Calculated properties

With rev-vdW-DF2, we obtain for an adlayer of CH3 on Al/Ni-terminated NiAl(110) (0.94 nm² cell) (remark: not checked against measurements; lies above a mixture of thinner and denser layers in rev-vdW-DF2) an adsorption energy per adsorbate averaged over the adlayer, 3.2 per square nanometre, negative if bound of -1.71 eV, an adsorption energy per adsorbate averaged over the adlayer, 5.3 per square nanometre, negative if bound of -1.72 eV and an adsorption energy per adsorbate averaged over the adlayer, 6.4 per square nanometre, negative if bound of -1.73 eV.
With RPBE//rev-vdW-DF2, we obtain for a layer of adsorbed C6H6 on Si-terminated TiSi(210) (lattice parameters b < c < a) (cell cross-section 1.95 nm^2) (remark: not checked against measurements) an adsorption energy per adsorbate averaged over the adlayer, 0.5 per square nanometre, negative if bound of 0.20 eV, an adsorption energy per adsorbate averaged over the adlayer, 1.0 per square nanometre, negative if bound of 0.22 eV, an adsorption energy per adsorbate averaged over the adlayer, 1.5 per square nanometre, negative if bound of 0.23 eV, an adsorption energy per adsorbate averaged over the adlayer, 2.1 per square nanometre, negative if bound of 0.24 eV, an adsorption energy per adsorbate averaged over the adlayer, 2.6 per square nanometre, negative if bound of 0.32 eV and an adsorption energy per adsorbate averaged over the adlayer, 3.1 per square nanometre, negative if bound of 0.34 eV.